[PBEsol] thenardite (sodium sulphate) [Fddd], (010) facet, 4.9 Å thick film: calculated lowest direct bandgap = 4.620 eV